Compound	Theory	Remark	Result
P3121 BaZnO2(01-12) on I-42d AgInS2(101)	r2SCAN+rVV10	-	work of interfacial separation 1.26 J m-2; shortest interatomic distance across the interface 2.05 Å; interface dipole Δ -1.75 eV
I41/a NbO2(101) on P4/nmm Ba2OTe(001)	r2SCAN+rVV10	-	work of interfacial separation 0.70 J m-2; shortest interatomic distance across the interface 2.57 Å; interface dipole Δ 1.16 eV
SnO2(110) covered by AgMg(110)	r2SCAN+rVV10	this method failed its lab check	work of separation (WoS) 2.01 J m-2; interfacial work of adhesion (bounded above by 2γ of the metal) 2.01 J m-2; Young–Dupré contact angle 32 °
W2C(010) (Pbcn) on top of ZrO2(110) (Pca2_1)	r2SCAN+rVV10	this method failed a lab check: work of separation	work of interfacial separation 2.85 J m-2
PtSn(10-11) (P6_3/mmc) on top of AlSb(110) (F-43m)	r2SCAN+rVV10	this method failed a lab check: work of separation	work of interfacial separation 1.68 J m-2
Ti2AlC(0001) (P6_3/mmc) on top of Th(111) (Fm-3m)	r2SCAN+rVV10	-	work of interfacial separation 3.11 J m-2; shortest interatomic distance across the interface 2.99 Å; work function of Ti2AlC minus that of Th 1.23 eV
MoN(10−10) covered by Mo(110)	r2SCAN+rVV10	-	work of separation (WoS) 4.04 J m-2; interfacial work of adhesion (bounded above by 2γ of the metal) 4.04 J m-2; Young–Dupré contact angle 79 °; interface distance d_int 1.62 Å
V3Sn(100) (Pm-3n) on top of AlN(10-10) (P6_3mc)	r2SCAN+rVV10	this method failed a lab check: work of separation	work of interfacial separation 2.71 J m-2
C2/c Y2SiO5(11-1) on P63/m LaBr3(10-10)	r2SCAN+rVV10	-	work of interfacial separation 0.65 J m-2; shortest interatomic distance across the interface 2.14 Å; interface dipole Δ -1.29 eV
MoN(10-10) (P6_3mc) on top of LaH2(110) (Fm-3m)	r2SCAN+rVV10	-	work of interfacial separation 1.93 J m-2; shortest interatomic distance across the interface 2.31 Å; work function of MoN minus that of LaH2 2.66 eV
Pnma SrCaSn(001) on F-43m ZnTe(111)B	r2SCAN+rVV10	-	work of interfacial separation 1.23 J m-2; shortest interatomic distance across the interface 2.75 Å; interface dipole Δ -2.08 eV
Y5Ge3(0001) (P6_3/mcm) on top of Ba2Bi2O5(10-1) (P2_1/c)	r2SCAN+rVV10	this method failed a lab check: work of separation	work of interfacial separation 2.63 J m-2
La(0001) (P6_3/mmc) on top of NiSi2(111) (Fm-3m)	r2SCAN+rVV10	-	work of interfacial separation 3.40 J m-2; shortest interatomic distance across the interface 2.98 Å; work function of La minus that of NiSi2 -1.28 eV
PdTe2(0001) (P-3m1) on top of TiO2(101) (I4_1/amd)	r2SCAN+rVV10	this method failed a lab check: work of separation	work of interfacial separation 0.37 J m-2
KMnF3(110) (Pm-3m) on top of SiS2(010) (Ibam)	r2SCAN+rVV10	-	work of interfacial separation 0.23 J m-2; shortest interatomic distance across the interface 2.80 Å; interface dipole Δ 0.26 eV
ThNi2(10-11) (P6/mmm) on top of LaAlO3(10-14) (R-3c)	r2SCAN+rVV10	this method failed a lab check: work of separation	work of interfacial separation 1.86 J m-2